Simulation summary

r²SCAN+rVV10 gives a rhenium substitutional on iron in rhombohedral bismuth ferrite (substituted fraction x = 1/8) (remark: doubtful: the moment doesn't fit the electron count, so bands are partly filled on this k-mesh) a net spin magnetization integrated over the cell of 2.295 μ_B and a maximum site-projected spin moment of 3.853 μ_B. PET-MAD-S 1.6 (machine-learned potential) predicts that Zr3Pt2AuAl3 [P-62m, hexagonal] (remark: doubtful: it relaxed to a cell whose proportions differ from the given one's by over 8%; without LO-TO splitting) has a maximum zone-center phonon frequency (no LO-TO splitting) of 299 1/cm.